[GLLB-SC] monoclinic Pb2Cd2SSe3 (Cm), 3 GPa: harmonic average of the effective mass of holes over crystal directions = 0.505 m_e